When BaSrPbHfO₆ [F4̄3m, #216] is calculated with PBEsol (remark: doubtful: the cell and its end members may not have kept one structure), the mixing energy relative to Ba₂PbHfO₆ and Sr₂PbHfO₆ in the Fm3̄m structure is 2.087 meV/atom.